According to Boltzmann equation in PET-MAD, on a structure that the potential relaxed and DFT didn't, cubic CaTe (Fm-3m) (temperature: 300) has a mean lattice thermal conductivity at 300 K by the Boltzmann equation in a learned potential of 8.47 W/(m K), a lattice thermal conductivity in its best direction at 300 K by the Boltzmann equation in a learned potential of 8.47 W/(m K), a lattice thermal conductivity in its worst direction at 300 K by the Boltzmann equation in a learned potential of 8.47 W/(m K), a ratio of the best direction's lattice thermal conductivity to the worst's at 300 K by the Boltzmann equation in a learned potential of 1.00, a mean lattice thermal conductivity with one isotope of each element at 300 K by the Boltzmann equation in a learned potential of 8.77 W/(m K) and a mean width of the phonons, as a share of their frequency, at 300 K by the Boltzmann equation in a learned potential of 1.67 %.
At the Boltzmann equation in PET-MAD, on a structure that the potential relaxed and DFT didn't level, forsterite (Mg2SiO4) (temperature: 300, grain: 20) shows a mean lattice thermal conductivity at 300 K by the Boltzmann equation in a learned potential of 9.90 W/(m K), a lattice thermal conductivity in its best direction at 300 K by the Boltzmann equation in a learned potential of 12.79 W/(m K), a lattice thermal conductivity in its worst direction at 300 K by the Boltzmann equation in a learned potential of 5.84 W/(m K), a ratio of the best direction's lattice thermal conductivity to the worst's at 300 K by the Boltzmann equation in a learned potential of 2.19, a mean lattice thermal conductivity with one isotope of each element at 300 K by the Boltzmann equation in a learned potential of 10.03 W/(m K) and a mean width of the phonons, as a share of their frequency, at 300 K by the Boltzmann equation in a learned potential of 1.33 %. In experiments on it, the thermal conductivity is 5.1 W/(m K) (forsterite, average value).
According to Boltzmann equation in PET-MAD, on a structure that the potential relaxed and DFT didn't, hexagonal CdO (P6_3/mmc) (temperature: 300) has a mean lattice thermal conductivity at 300 K by the Boltzmann equation in a learned potential of 17.46 W/(m K), a lattice thermal conductivity in its best direction at 300 K by the Boltzmann equation in a learned potential of 24.82 W/(m K), a lattice thermal conductivity in its worst direction at 300 K by the Boltzmann equation in a learned potential of 13.78 W/(m K), a ratio of the best direction's lattice thermal conductivity to the worst's at 300 K by the Boltzmann equation in a learned potential of 1.80, a mean lattice thermal conductivity with one isotope of each element at 300 K by the Boltzmann equation in a learned potential of 17.91 W/(m K) and a mean width of the phonons, as a share of their frequency, at 300 K by the Boltzmann equation in a learned potential of 2.92 %.
At the Boltzmann equation in PET-MAD, on a structure that the potential relaxed and DFT didn't level, cubic MgSc2Te4 (Fd-3m) (temperature: 300) shows a mean lattice thermal conductivity at 300 K by the Boltzmann equation in a learned potential of 4.19 W/(m K), a lattice thermal conductivity in its best direction at 300 K by the Boltzmann equation in a learned potential of 4.19 W/(m K), a lattice thermal conductivity in its worst direction at 300 K by the Boltzmann equation in a learned potential of 4.19 W/(m K), a ratio of the best direction's lattice thermal conductivity to the worst's at 300 K by the Boltzmann equation in a learned potential of 1.00, a mean lattice thermal conductivity with one isotope of each element at 300 K by the Boltzmann equation in a learned potential of 4.26 W/(m K) and a mean width of the phonons, as a share of their frequency, at 300 K by the Boltzmann equation in a learned potential of 1.23 %.
According to Boltzmann equation in PET-MAD, on a structure that the potential relaxed and DFT didn't, CdZn3S4 (I-42m) (temperature: 300) has a mean lattice thermal conductivity at 300 K by the Boltzmann equation in a learned potential of 12.33 W/(m K), a lattice thermal conductivity in its best direction at 300 K by the Boltzmann equation in a learned potential of 12.93 W/(m K), a lattice thermal conductivity in its worst direction at 300 K by the Boltzmann equation in a learned potential of 11.13 W/(m K), a ratio of the best direction's lattice thermal conductivity to the worst's at 300 K by the Boltzmann equation in a learned potential of 1.16, a mean lattice thermal conductivity with one isotope of each element at 300 K by the Boltzmann equation in a learned potential of 13.08 W/(m K) and a mean width of the phonons, as a share of their frequency, at 300 K by the Boltzmann equation in a learned potential of 1.49 %.
At the Boltzmann equation in PET-MAD, on a structure that the potential relaxed and DFT didn't level, rhombohedral Sr3ScB3O9 (R-3) (temperature: 300) shows a mean lattice thermal conductivity at 300 K by the Boltzmann equation in a learned potential of 1.85 W/(m K), a lattice thermal conductivity in its best direction at 300 K by the Boltzmann equation in a learned potential of 2.19 W/(m K), a lattice thermal conductivity in its worst direction at 300 K by the Boltzmann equation in a learned potential of 1.68 W/(m K), a ratio of the best direction's lattice thermal conductivity to the worst's at 300 K by the Boltzmann equation in a learned potential of 1.30, a mean lattice thermal conductivity with one isotope of each element at 300 K by the Boltzmann equation in a learned potential of 1.86 W/(m K) and a mean width of the phonons, as a share of their frequency, at 300 K by the Boltzmann equation in a learned potential of 2.57 %.
At the Boltzmann equation in PET-MAD, on a structure that the potential relaxed and DFT didn't level, tetragonal BiGa2S4 (P4/nnc) (temperature: 300) shows a mean lattice thermal conductivity at 300 K by the Boltzmann equation in a learned potential of 4.12 W/(m K), a mean lattice thermal conductivity with one isotope of each element at 300 K by the Boltzmann equation in a learned potential of 4.18 W/(m K), a mean width of the phonons, as a share of their frequency, at 300 K by the Boltzmann equation in a learned potential of 1.89 %, a share of the lattice thermal conductivity that is tunnelling between modes at 300 K by the Boltzmann equation in a learned potential of 4.52 %, a share of the heat-carrying phonons' scattering that is by four-phonon collisions at 300 K by the Boltzmann equation in a learned potential of 7.7 % and a free path beyond which half of the heat is carried at 300 K by the Boltzmann equation in a learned potential of 45.9 nm.
At the Boltzmann equation in PET-MAD, on a structure that the potential relaxed and DFT didn't level, orthorhombic BaZrTe3 (Pnma) (temperature: 300, grain: 20) shows a mean lattice thermal conductivity at 300 K by the Boltzmann equation in a learned potential of 0.99 W/(m K), a lattice thermal conductivity in its best direction at 300 K by the Boltzmann equation in a learned potential of 1.18 W/(m K), a lattice thermal conductivity in its worst direction at 300 K by the Boltzmann equation in a learned potential of 0.80 W/(m K), a ratio of the best direction's lattice thermal conductivity to the worst's at 300 K by the Boltzmann equation in a learned potential of 1.47, a mean lattice thermal conductivity with one isotope of each element at 300 K by the Boltzmann equation in a learned potential of 1.00 W/(m K) and a mean width of the phonons, as a share of their frequency, at 300 K by the Boltzmann equation in a learned potential of 4.66 %.
According to Boltzmann equation in PET-MAD, on a structure that the potential relaxed and DFT didn't, Ag2CdSiS4 (I-4) (temperature: 300) has a mean lattice thermal conductivity at 300 K by the Boltzmann equation in a learned potential of 0.50 W/(m K), a lattice thermal conductivity in its best direction at 300 K by the Boltzmann equation in a learned potential of 0.52 W/(m K), a lattice thermal conductivity in its worst direction at 300 K by the Boltzmann equation in a learned potential of 0.46 W/(m K), a ratio of the best direction's lattice thermal conductivity to the worst's at 300 K by the Boltzmann equation in a learned potential of 1.12, a mean lattice thermal conductivity with one isotope of each element at 300 K by the Boltzmann equation in a learned potential of 0.51 W/(m K) and a mean width of the phonons, as a share of their frequency, at 300 K by the Boltzmann equation in a learned potential of 6.65 %.
At the Boltzmann equation in PET-OMat, on a structure that the potential relaxed and DFT didn't level, orthorhombic MgAlCrO4 (Imma) (temperature: 300) (remark: without scattering by spins) shows a mean lattice thermal conductivity at 300 K by the Boltzmann equation in a learned potential of 35.13 W/(m K), a lattice thermal conductivity in its best direction at 300 K by the Boltzmann equation in a learned potential of 37.95 W/(m K), a lattice thermal conductivity in its worst direction at 300 K by the Boltzmann equation in a learned potential of 30.36 W/(m K), a ratio of the best direction's lattice thermal conductivity to the worst's at 300 K by the Boltzmann equation in a learned potential of 1.25, a mean lattice thermal conductivity with one isotope of each element at 300 K by the Boltzmann equation in a learned potential of 35.66 W/(m K) and a lattice thermal conductivity along a at 300 K by the Boltzmann equation in a learned potential of 30.36 W/(m K).
According to Boltzmann equation in PET-MAD, on a structure that the potential relaxed and DFT didn't, rhombohedral YCuSe2 (R-3m) (temperature: 300, grain: 20) has a mean lattice thermal conductivity at 300 K by the Boltzmann equation in a learned potential of 1.99 W/(m K), a lattice thermal conductivity in its best direction at 300 K by the Boltzmann equation in a learned potential of 2.13 W/(m K), a lattice thermal conductivity in its worst direction at 300 K by the Boltzmann equation in a learned potential of 1.93 W/(m K), a ratio of the best direction's lattice thermal conductivity to the worst's at 300 K by the Boltzmann equation in a learned potential of 1.10, a mean lattice thermal conductivity with one isotope of each element at 300 K by the Boltzmann equation in a learned potential of 2.00 W/(m K) and a mean width of the phonons, as a share of their frequency, at 300 K by the Boltzmann equation in a learned potential of 4.50 %.
At the Boltzmann equation in PET-OMat, on a structure that the potential relaxed and DFT didn't level, tetragonal PmZnAsO (P4/nmm) (temperature: 300) shows a mean lattice thermal conductivity at 300 K by the Boltzmann equation in a learned potential of 4.55 W/(m K), a lattice thermal conductivity in its best direction at 300 K by the Boltzmann equation in a learned potential of 5.68 W/(m K), a lattice thermal conductivity in its worst direction at 300 K by the Boltzmann equation in a learned potential of 2.28 W/(m K), a ratio of the best direction's lattice thermal conductivity to the worst's at 300 K by the Boltzmann equation in a learned potential of 2.50, a mean lattice thermal conductivity with one isotope of each element at 300 K by the Boltzmann equation in a learned potential of 4.57 W/(m K) and a mean width of the phonons, as a share of their frequency, at 300 K by the Boltzmann equation in a learned potential of 2.63 %.